| compound | symmetry | functional | result |
|---|---|---|---|
| titanium manganese carbide TiMn3C | P4/nmm | r2SCAN | density 5.98 g/cm³; energy above competing phases 27 meV/atom; cohesive energy 4.76 eV/atom; states at Fermi level 0.41 per eV per atom |
| indium tungsten nitride InW2N5 | P-3 | r2SCAN | density 7.21 g/cm³; energy above competing phases 68 meV/atom; cohesive energy 5.59 eV/atom; states at Fermi level 0.04 per eV per atom |
| zirconium tungsten selenide Zr2WSe7 | P1 | r²SCAN+rVV10 | density 6.18 g/cm³; energy above competing phases 55 meV/atom; cohesive energy 5.02 eV/atom; states at Fermi level 0.04 per eV per atom |
| zirconium tungsten oxide ZrW2O7 | P2_1 | r²SCAN+rVV10 | density 8.01 g/cm³; energy above competing phases 48 meV/atom; cohesive energy 6.96 eV/atom; states at Fermi level 0.06 per eV per atom |
| Pd3Hg4 intermetallic | P4/mmm | r²SCAN+rVV10 | density 14.02 g/cm³; cohesive energy 2.52 eV/atom; states at Fermi level 0.312 per eV per atom |
| ruthenium oxide Ru2O5 | C2/c | r²SCAN+rVV10 | density 6.41 g/cm³; cohesive energy 5.02 eV/atom; states at Fermi level 0.057 per eV per atom |
| ScGeNbO6 | P4_2nm | r2SCAN | density 5.15 g/cm³; energy above competing phases 64 meV/atom; cohesive energy 6.27 eV/atom |
| Er(OH)Se | P2_13 | r²SCAN+rVV10 | density 7.28 g/cm³; energy above competing phases 2 meV/atom |